Computed values

Cu3Ir4O12 in Im-3, no. 204, Ir-site Mn, 1 in 8 by DFT (PBEsol) → electronic density of states near the Fermi level (within about 0.4 eV) 0.677 states/eV per atom, spin polarization near the Fermi level 8.67 %, maximum local spin moment 2.421 μ_B